Calculated properties

Within vdW-DF2, LuCuOTe (P4/nmm) is found to have a lowest optical phonon at the zone centre (negative if imaginary) of 35.72 cm⁻¹.
Within PBEsol, Sr2AgAuCo2Si4 (C222) is found to have a lowest optical phonon at the zone centre (negative if imaginary) of 76.63 cm⁻¹.
Within r2SCAN, Pt5GaP (P4/mmm) (-4.5% uniaxial strain along [110], other dimensions held) is found to have a lowest optical phonon at the zone centre (negative if imaginary) of 63.24 cm⁻¹.
Within PET-OMat-S (machine-learned potential), ZrTi3N2 (Imma) is found to have a lowest optical phonon at the zone centre (negative if imaginary) of -146.5 cm⁻¹.
alpha-PbBiVO5 (under uniaxial strain of -0.5% in the [001] direction) was studied in PBEsol, where its lowest optical phonon at the zone centre (negative if imaginary) equals 42.98 cm⁻¹, its mean electronic relative permittivity equals 5.368 and its long-wavelength refractive index (mean over directions) equals 2.317.
GaAl3P2Sb2 (R3m) (+3.6% [11-20]/[1-100] shear strain) was studied in GAM, where its lowest optical phonon at the zone centre (negative if imaginary) equals 49.38 cm⁻¹.
Within optB88-vdW, ScZnIn (F-43m) is found to have a lowest optical phonon at the zone centre (negative if imaginary) of 164.6 cm⁻¹.
Zr3SSe5 (P3m1) was studied in HSE06+D3(BJ), where its lowest optical phonon at the zone centre (negative if imaginary) equals 28.24 cm⁻¹.
rocksalt PbSe (+1.8% [001]/[110] shear strain) was studied in r2SCAN, where its lowest optical phonon at the zone centre (negative if imaginary) equals 20.59 cm⁻¹.
Within r²SCAN+D3(BJ), Na2Ga2S3Se (P3m1) (at 3 GPa) is found to have a lowest optical phonon at the zone centre (negative if imaginary) of -28.14 cm⁻¹.
PdTeSe4 (C2/m) was studied in r²SCAN+rVV10, where its lowest optical phonon at the zone centre (negative if imaginary) equals 63.02 cm⁻¹.
Within HSE06, YNbSi (P4/nmm) is found to have a lowest optical phonon at the zone centre (negative if imaginary) of 126.7 cm⁻¹.